DFT results

Crystal  Symmetry  Method  Remark  Energy of mixing ΔE_mix (reference states: PtS2 and NbS2, both in space group P-3m1) [meV/atom]
trigonal NbPt3S8  P-3m1  r2SCAN+D3(BJ)  doubtful: the cell and its end members may not have kept one structure  107.4
monoclinic NbPtS4  P2/m  DFT (LDA)  doubtful: it includes the strain energy of another functional's geometry  168.2
trigonal Nb3PtS8  P-3m1  GFN1-xTB (tight binding)  doubtful: the cell and its end members may not have kept one structure  -52.30